Task: estimate the hybrid DFT (HSE06) result for H interstitial near the amorphous La2O3/amorphous SiO2 interface (inside the amorphous La2O3 film, 3.1 Å off interface 1, +1 state bonded to 1 lanthanum and 1 oxygen, -1 state bonded to 3 lanthanum) (remark: one site in one model; the H stays a proton, with its electrons on the stack's own atoms; this method missed its lab check).
Answer: isotropic La-139 hyperfine coupling constant of the atom with the largest spin density, charge state 0 345.0 MHz